Computed values

MgAg2Cd (Fm-3m, No. 225) by r2SCAN meta-GGA => density of states within about 0.2 eV of the Fermi level 0.253 states/eV per atom, mean Fermi velocity 14.29 10⁵ m/s, shear modulus (Hill average) 24.83 GPa, Young's modulus (Hill average) 67.61 GPa, elastic constant C11 89.98 GPa, elastic constant C12 76.91 GPa
Ti4MoCN4 (Imm2, No. 44) by r2SCAN meta-GGA => density of states within about 0.2 eV of the Fermi level 0.445 states/eV per atom
Fe2NiSi (F-43m, No. 216), at p = 15 GPa by DFT (PBE) => density of states within about 0.2 eV of the Fermi level 0.965 states/eV per atom, mean Fermi velocity 2.819 10⁵ m/s, spin polarisation near the Fermi level -49.77 %, largest spin moment on one atom 2.441 μB
Ir2PtNiSi4 (Pm, No. 6), biaxial ε_∥ = -1%, (100) plane by rSCAN => density of states within about 0.2 eV of the Fermi level 0.229 states/eV per atom